Relaxed structures from a DFT study of Ni on Si's site at the perfect screw dislocation in Si (Fd-3m)

They can include metastable forms and reference structures, such as a clean host or a free molecule. Learned potentials proposed many of the starting structures, and made any amorphous part.

The defect in the dipole's cell (NiSi575, charge +2), relaxed in r2SCAN:
576
Lattice="20.3435 -18.8596 1.9249 19.8426 18.8596 -1.9245 0 0 15.3992" pbc="T T T"
Si 28.894 9.822 -0.967
Si 26.658 9.084 -0.75
Si 13.28 8.967 -0.684
Si 24.452 5.929 -0.55
Si 13.277 6.61 -0.62
Si 15.501 9.77 -0.553
Si 24.411 13.008 -0.585
Si 17.767 5.875 -0.461
Si 19.987 6.676 -0.454
Si 19.975 9.036 -0.5
Si 22.198 9.835 -0.546
Si 15.497 12.13 -0.52
Si 22.19 12.197 -0.493
Si 17.717 12.929 -0.451
Si 17.8 3.518 -0.314
Si 17.695 15.287 -0.316
Si 19.907 16.099 -0.3
Si 15.742 0.365 -0.015
Si 22.398 0.418 0.006
Si 39.047 0.382 0.007
Si 19.845 18.454 -0.047
Si 13.575 -0.448 0.057
Si 5.592 0.442 0.079
Si 28.798 0.57 0.138
Si 20.179 -2.745 0.28
Si 24.656 -3.485 0.425
Si 13.505 -2.807 0.368
Si 5.485 2.787 0.362
Si 34.526 3.472 0.374
Si 32.31 2.65 0.482
Si 11.318 -3.697 0.647
Si 26.863 -2.641 0.564
Si 7.716 3.513 0.615
Si 11.308 -6.016 0.719
Si 7.708 5.887 0.714
Si 30.03 6.69 0.827
Si 29.112 -6.611 0.893
Si 30.029 9.043 0.911
Si 29.127 -8.994 0.951
Si 9.055 -6.68 1.038
Si 9.917 9.027 0.984
Si 27.78 6.038 1.143
Si 9.921 6.661 1.06
Si 31.345 -5.885 1.198
Si 27.781 3.73 1.196
Si 12.154 9.767 1.197
Si 25.548 9.848 1.226
Si 31.326 -3.51 1.29
Si 14.409 5.845 1.349
Si 25.544 12.213 1.292
Si 6.763 -2.662 1.375
Si 12.204 2.681 1.357
Si 16.632 6.642 1.44
Si 23.337 6.689 1.395
Si 16.624 9.001 1.388
Si 23.324 9.053 1.363
Si 18.846 9.801 1.425
Si 14.37 12.914 1.392
Si 4.544 -3.486 1.494
Si 33.56 -2.795 1.533
Si 25.615 2.815 1.488
Si 14.426 3.486 1.499
Si 21.113 5.898 1.476
Si 18.836 12.159 1.469
Si 21.055 12.962 1.455
Si 10.287 -0.546 1.609
Si 18.93 2.735 1.642
Si 21.145 3.538 1.618
Si 21.027 15.319 1.599
Si 33.431 -0.451 1.81
Si 2.191 0.415 1.902
Si 12.407 0.358 1.891
Si 19.011 0.383 1.921
Si 35.667 0.356 1.909
Si 25.782 0.495 1.941
Si 16.798 -0.427 1.964
Si 6.675 -0.337 2.026
Si 23.542 -0.345 2.007
Si 19.154 -16.123 2.18
Si 21.365 -15.306 2.202
Si 21.317 -3.516 2.235
Si 16.837 -2.782 2.2
Si 21.348 -12.948 2.34
Si 14.623 -3.582 2.298
Si 23.539 -2.7 2.308
Si 35.646 2.701 2.258
Si 4.359 3.576 2.288
Si 16.883 -12.217 2.373
Si 23.566 -12.143 2.418
Si 16.879 -9.855 2.43
Si 19.102 -9.049 2.393
Si 19.101 -6.687 2.352
Si 14.635 -5.938 2.427
Si 21.322 -5.878 2.371
Si 14.66 -13.023 2.458
Si 23.566 -9.782 2.456
Si 25.783 -6.613 2.541
Si 10.154 -2.77 2.514
Si 31.161 3.479 2.519
Si 12.42 -9.081 2.62
Si 25.785 -8.972 2.598
Si 12.419 -6.734 2.632
Si 28.651 0.588 2.599
Si 27.96 -3.33 2.682
Si 8.812 2.871 2.661
Si 31.151 5.844 2.677
Si 27.981 -5.763 2.762
Si 8.71 0.565 2.934
Si 28.894 9.829 2.891
Si 7.934 -5.865 3.029
Si 28.915 2.858 3.024
Si 32.496 -6.741 3.115
Si 11.055 5.854 3.05
Si 26.67 6.711 3.137
Si 26.664 9.07 3.132
Si 7.945 -3.496 3.153
Si 30.214 -2.75 3.236
Si 11.059 3.487 3.19
Si 13.28 6.636 3.234
Si 13.272 8.999 3.168
Si 24.457 5.901 3.316
Si 19.972 9.029 3.347
Si 15.499 9.779 3.297
Si 22.195 9.827 3.301
Si 15.49 12.138 3.328
Si 24.408 12.998 3.254
Si 34.697 -3.588 3.445
Si 24.492 3.534 3.433
Si 17.76 5.867 3.385
Si 19.981 6.669 3.391
Si 22.188 12.189 3.354
Si 17.711 12.937 3.4
Si 36.912 -2.788 3.545
Si 3.392 -2.719 3.474
Si 15.569 2.699 3.478
Si 17.787 3.508 3.528
Si 17.687 15.296 3.534
Si 22.269 2.756 3.561
Si 19.899 16.104 3.554
Ni 26.928 -0.433 3.704
Si 3.24 -0.377 3.818
Si 36.857 -0.432 3.777
Si 15.615 0.356 3.839
Si 32.373 0.363 3.83
Si 39.067 0.38 3.828
Si 19.826 18.456 3.823
Si 13.386 -0.455 3.938
Si 20.138 -0.404 3.864
Si 5.405 0.438 3.897
Si 22.341 0.404 3.85
Si 22.492 -16.093 4.103
Si 18.022 -15.349 4.134
Si 17.958 -3.566 4.138
Si 20.171 -2.757 4.124
Si 30.195 -0.524 4.105
Si 13.49 -2.8 4.216
Si 5.472 2.797 4.213
Si 34.504 3.48 4.239
Si 18.004 -12.99 4.28
Si 24.686 -12.929 4.344
Si 20.224 -12.182 4.273
Si 20.22 -9.822 4.319
Si 15.756 -6.724 4.34
Si 22.436 -6.657 4.322
Si 17.975 -5.924 4.271
Si 24.645 -3.497 4.3
Si 13.538 -12.244 4.427
Si 15.757 -9.084 4.37
Si 22.441 -9.017 4.367
Si 24.659 -5.858 4.434
Si 32.276 2.683 4.376
Si 26.909 -12.145 4.518
Si 13.538 -9.889 4.5
Si 26.907 -9.79 4.535
Si 11.256 -3.523 4.462
Si 7.657 3.687 4.502
Si 11.266 -5.898 4.555
Si 26.801 -2.555 4.576
Si 7.668 6.006 4.579
Si 29.128 -6.661 4.712
Si 30.014 6.635 4.67
Si 29.131 -9.026 4.778
Si 9.923 9.034 4.832
Si 30.015 9.002 4.754
Si 9.049 -6.667 4.898
Si 9.919 6.674 4.904
Si 31.385 -6.011 5.025
Si 27.801 5.845 5.004
Si 31.39 -3.692 5.091
Si 27.819 3.456 5.081
Si 12.154 9.779 5.073
Si 25.532 9.868 5.073
Si 25.53 12.224 5.145
Si 6.771 -2.694 5.195
Si 12.213 2.652 5.233
Si 14.407 5.832 5.195
Si 23.328 6.686 5.238
Si 16.624 8.998 5.234
Si 23.319 9.05 5.211
Si 14.373 12.915 5.249
Si 4.55 -3.504 5.332
Si 25.638 2.591 5.29
Si 21.105 5.897 5.323
Si 16.631 6.637 5.289
Si 18.847 9.8 5.272
Si 18.84 12.161 5.314
Si 21.061 12.966 5.301
Si 33.576 -2.811 5.372
Si 14.434 3.468 5.351
Si 21.038 15.326 5.443
Si 8.69 0.534 5.457
Si 18.918 2.733 5.484
Si 21.132 3.539 5.458
Si 25.76 0.151 5.556
Si 6.57 -0.371 5.732
Si 33.593 -0.449 5.653
Si 18.99 0.379 5.737
Si 35.777 0.357 5.742
Si 16.794 -0.433 5.764
Si 23.474 -0.422 5.787
Si 2.189 0.413 5.8
Si 12.302 0.327 5.883
Si 19.159 -16.128 6.023
Si 21.37 -15.318 6.047
Si 16.826 -2.786 6.038
Si 14.614 -3.592 6.142
Si 21.268 -3.552 6.089
Si 35.662 2.697 6.097
Si 4.355 3.573 6.144
Si 21.35 -12.96 6.187
Si 16.875 -12.22 6.226
Si 19.093 -9.06 6.245
Si 19.084 -6.703 6.207
Si 21.301 -5.904 6.225
Si 23.475 -2.756 6.16
Si 14.653 -13.021 6.32
Si 23.569 -12.158 6.267
Si 16.872 -9.86 6.283
Si 23.561 -9.802 6.305
Si 14.629 -5.95 6.268
Si 12.403 -9.096 6.442
Si 25.788 -9.024 6.444
Si 12.404 -6.736 6.433
Si 25.781 -6.666 6.39
Si 8.821 2.756 6.369
Si 31.112 3.477 6.42
Si 27.995 -3.535 6.478
Si 10.163 -2.88 6.507
Si 31.13 5.845 6.543
Si 28.004 -5.892 6.591
Si 30.317 -0.581 6.653
Si 28.889 9.807 6.732
Si 10.267 -0.574 6.787
Si 7.916 -5.861 6.888
Si 30.243 -2.886 6.94
Si 11.039 5.849 6.894
Si 26.66 6.7 6.927
Si 26.656 9.055 6.946
Si 32.494 -6.726 7.007
Si 7.914 -3.496 7.031
Si 11.029 3.48 7.013
Si 13.28 8.965 7.013
Si 28.907 2.737 7.051
Si 24.463 5.85 7.121
Si 13.277 6.609 7.08
Si 15.5 9.77 7.146
Si 22.197 9.834 7.149
Si 24.41 13.009 7.113
Si 24.495 3.463 7.223
Si 17.765 5.874 7.236
Si 19.985 6.674 7.241
Si 19.973 9.035 7.198
Si 15.497 12.13 7.176
Si 22.188 12.197 7.205
Si 17.716 12.93 7.247
Si 34.698 -3.589 7.296
Si 3.411 -2.72 7.316
Si 15.583 2.706 7.337
Si 36.909 -2.786 7.402
Si 22.258 2.739 7.389
Si 17.796 3.516 7.381
Si 17.696 15.288 7.379
Si 19.907 16.101 7.398
Si 32.364 0.319 7.548
Si 19.841 18.456 7.644
Si 3.369 -0.376 7.675
Si 20.09 -0.413 7.696
Si 26.648 -0.43 7.714
Si 36.847 -0.433 7.659
Si 15.74 0.363 7.678
Si 22.302 0.388 7.654
Si 39.042 0.382 7.693
Si 13.572 -0.449 7.754
Si 5.593 0.442 7.779
Si 22.486 -16.092 7.962
Si 18.03 -15.346 7.978
Si 17.936 -3.567 7.988
Si 20.146 -2.763 7.975
Si 28.752 0.52 7.983
Si 18.007 -12.99 8.126
Si 20.226 -12.185 8.119
Si 17.96 -5.926 8.121
Si 24.643 -3.521 8.133
Si 13.502 -2.81 8.067
Si 5.485 2.786 8.062
Si 34.517 3.465 8.078
Si 24.687 -12.931 8.204
Si 20.219 -9.828 8.168
Si 15.747 -9.086 8.221
Si 22.439 -9.027 8.215
Si 15.741 -6.726 8.192
Si 22.432 -6.671 8.17
Si 32.298 2.644 8.195
Si 13.52 -12.235 8.282
Si 13.52 -9.87 8.349
Si 24.654 -5.876 8.274
Si 11.315 -3.702 8.346
Si 26.87 -2.726 8.315
Si 7.717 3.51 8.316
Si 26.903 -12.132 8.418
Si 26.907 -9.783 8.416
Si 11.304 -6.023 8.418
Si 7.709 5.884 8.416
Si 30.014 6.668 8.532
Si 29.143 -9.042 8.64
Si 29.144 -6.683 8.572
Si 30.02 9.027 8.612
Si 9.051 -6.692 8.736
Si 9.924 9.014 8.69
Si 27.764 5.996 8.848
Si 9.924 6.652 8.764
Si 31.358 -5.905 8.892
Si 27.753 3.676 8.914
Si 12.159 9.759 8.899
Si 25.547 9.841 8.916
Si 31.35 -3.531 8.977
Si 23.327 9.035 9.045
Si 25.543 12.208 8.987
Si 6.762 -2.662 9.075
Si 12.205 2.683 9.06
Si 14.409 5.845 9.05
Si 16.633 6.641 9.14
Si 23.342 6.665 9.062
Si 16.623 9.001 9.088
Si 18.845 9.8 9.124
Si 14.376 12.91 9.093
Si 4.543 -3.486 9.194
Si 33.579 -2.804 9.226
Si 25.574 2.766 9.201
Si 14.428 3.485 9.2
Si 21.113 5.89 9.168
Si 18.834 12.16 9.169
Si 21.053 12.962 9.152
Si 10.29 -0.546 9.311
Si 18.925 2.731 9.335
Si 21.142 3.531 9.303
Si 21.025 15.32 9.299
Si 33.469 -0.458 9.488
Si 25.502 0.413 9.541
Si 23.338 -0.394 9.643
Si 2.189 0.416 9.598
Si 12.412 0.359 9.594
Si 18.993 0.379 9.613
Si 35.693 0.356 9.594
Si 16.785 -0.431 9.662
Si 6.675 -0.337 9.727
Si 19.152 -16.124 9.876
Si 21.363 -15.309 9.9
Si 21.277 -3.544 9.93
Si 16.828 -2.786 9.901
Si 21.345 -12.953 10.039
Si 14.615 -3.587 9.999
Si 23.488 -2.734 9.987
Si 35.654 2.701 9.955
Si 4.359 3.575 9.987
Si 16.877 -12.225 10.073
Si 23.563 -12.151 10.118
Si 16.872 -9.863 10.13
Si 19.093 -9.061 10.092
Si 19.085 -6.702 10.053
Si 14.628 -5.944 10.128
Si 21.303 -5.9 10.07
Si 14.654 -13.03 10.16
Si 23.563 -9.792 10.156
Si 25.789 -6.635 10.241
Si 10.155 -2.771 10.214
Si 31.156 3.483 10.235
Si 12.412 -9.092 10.32
Si 25.783 -8.988 10.298
Si 12.413 -6.742 10.332
Si 28.044 -3.515 10.333
Si 28.027 -5.877 10.439
Si 8.813 2.87 10.363
Si 31.153 5.847 10.382
Si 28.803 0.557 10.496
Si 8.71 0.564 10.635
Si 28.894 9.832 10.589
Si 7.933 -5.868 10.726
Si 32.505 -6.75 10.814
Si 28.91 2.865 10.754
Si 11.055 5.857 10.759
Si 26.663 6.721 10.828
Si 26.662 9.077 10.825
Si 7.945 -3.498 10.851
Si 30.256 -2.784 10.927
Si 11.06 3.489 10.895
Si 13.282 6.635 10.938
Si 13.273 8.998 10.874
Si 24.407 12.996 10.949
Si 24.444 5.925 11.003
Si 19.974 9.025 11.045
Si 15.5 9.779 11
Si 22.198 9.819 10.988
Si 15.49 12.138 11.033
Si 22.189 12.183 11.047
Si 34.708 -3.593 11.145
Si 24.461 3.57 11.119
Si 17.764 5.865 11.085
Si 19.987 6.665 11.087
Si 17.71 12.937 11.102
Si 36.92 -2.789 11.244
Si 3.39 -2.718 11.174
Si 15.574 2.699 11.181
Si 17.794 3.505 11.229
Si 17.686 15.296 11.238
Si 22.252 2.763 11.256
Si 19.898 16.104 11.257
Si 26.776 -0.35 11.407
Si 3.236 -0.376 11.517
Si 36.873 -0.433 11.472
Si 15.626 0.357 11.549
Si 22.29 0.414 11.548
Si 32.507 0.358 11.534
Si 39.077 0.382 11.525
Si 19.823 18.456 11.528
Si 13.394 -0.453 11.643
Si 20.104 -0.403 11.57
Si 5.402 0.438 11.597
Si 22.492 -16.093 11.801
Si 18.027 -15.348 11.833
Si 17.953 -3.567 11.84
Si 20.164 -2.756 11.825
Si 30.395 -0.555 11.801
Si 13.492 -2.799 11.919
Si 5.471 2.797 11.914
Si 34.522 3.488 11.938
Si 18.006 -12.989 11.979
Si 24.686 -12.93 12.045
Si 20.226 -12.181 11.972
Si 20.221 -9.821 12.019
Si 15.754 -6.724 12.04
Si 22.439 -6.656 12.018
Si 17.972 -5.924 11.971
Si 24.641 -3.488 11.97
Si 13.539 -12.242 12.129
Si 15.757 -9.083 12.07
Si 22.442 -9.017 12.066
Si 24.661 -5.85 12.121
Si 26.859 -2.664 12.098
Si 32.303 2.683 12.068
Si 26.908 -12.148 12.22
Si 13.538 -9.888 12.2
Si 26.909 -9.794 12.238
Si 11.258 -3.522 12.163
Si 7.657 3.688 12.203
Si 11.266 -5.897 12.255
Si 7.668 6.007 12.282
Si 29.145 -6.686 12.425
Si 30.025 6.661 12.37
Si 29.137 -9.042 12.488
Si 30.022 9.022 12.454
Si 9.049 -6.665 12.596
Si 9.915 6.682 12.614
Si 9.917 9.046 12.552
Si 31.398 -6.023 12.728
Si 27.806 5.902 12.705
Si 31.411 -3.705 12.799
Si 27.813 3.534 12.78
Si 12.153 9.781 12.779
Si 25.532 9.876 12.769
Si 25.53 12.229 12.842
Si 6.771 -2.695 12.893
Si 12.216 2.652 12.935
Si 14.41 5.833 12.897
Si 23.323 6.704 12.936
Si 16.626 8.998 12.935
Si 23.316 9.063 12.908
Si 4.549 -3.505 13.03
Si 25.589 2.792 13.042
Si 21.107 5.901 13.026
Si 16.634 6.636 12.989
Si 18.85 9.798 12.971
Si 18.841 12.159 13.015
Si 14.371 12.915 12.956
Si 21.063 12.961 12.998
Si 33.594 -2.813 13.075
Si 14.437 3.469 13.053
Si 21.038 15.322 13.143
Si 8.689 0.533 13.157
Si 18.924 2.735 13.191
Si 21.137 3.543 13.167
Si 25.683 0.452 13.33
Si 33.668 -0.453 13.372
Si 6.569 -0.371 13.431
Si 16.811 -0.428 13.482
Si 23.472 -0.368 13.47
Si 2.188 0.414 13.502
Si 19.012 0.384 13.467
Si 35.83 0.36 13.455
Si 12.304 0.328 13.585
Si 19.164 -16.125 13.722
Si 21.374 -15.314 13.747
Si 16.835 -2.781 13.745
Si 14.62 -3.587 13.845
Si 21.298 -3.524 13.782
Si 23.512 -2.71 13.841
Si 35.677 2.701 13.797
Si 4.356 3.577 13.844
Si 21.353 -12.956 13.887
Si 16.884 -12.211 13.926
Si 19.101 -9.048 13.944
Si 19.097 -6.689 13.905
Si 21.316 -5.883 13.92
Si 14.664 -13.013 14.02
Si 23.572 -12.152 13.967
Si 16.88 -9.851 13.982
Si 23.566 -9.794 14.004
Si 14.634 -5.943 13.969
Si 12.411 -9.084 14.142
Si 25.791 -9.008 14.141
Si 12.409 -6.726 14.133
Si 25.787 -6.645 14.082
Si 28.004 -3.486 14.142
Si 8.821 2.756 14.068
Si 31.138 3.499 14.102
Si 10.164 -2.879 14.207
Si 31.145 5.865 14.237
Si 28.007 -5.852 14.274
Si 30.384 -0.577 14.297
Si 10.268 -0.574 14.486
Si 7.917 -5.858 14.586
Si 30.253 -2.875 14.632
Si 11.039 5.849 14.595
Si 26.66 6.739 14.632
Si 32.491 -6.724 14.719
Si 7.914 -3.494 14.73
Si 28.925 2.8 14.713
Si 11.028 3.481 14.713
Si 34.694 -3.588 15.008
Si 3.412 -2.722 15.015
Si 15.587 2.707 15.039
Si 24.477 3.575 14.969
Si 36.907 -2.786 15.109
Si 22.271 2.765 15.108
Si 32.398 0.325 15.236
Si 3.368 -0.377 15.376
Si 20.16 -0.391 15.428
Si 36.855 -0.435 15.383
Si 26.676 -0.33 15.36
Si 22.487 -16.09 15.663
Si 18.041 -15.339 15.678
Si 17.961 -3.553 15.689
Si 18.015 -12.982 15.826
Si 20.232 -12.176 15.819
Si 17.974 -5.913 15.821
Si 24.689 -12.925 15.904
Si 20.227 -9.817 15.867
Si 15.757 -9.075 15.92
Si 22.447 -9.012 15.914
Si 15.753 -6.715 15.892
Si 22.444 -6.652 15.866
Si 13.533 -12.22 15.979
Si 13.529 -9.857 16.047
Si 24.664 -5.846 15.966
Si 26.904 -12.122 16.117
Si 26.905 -9.769 16.115
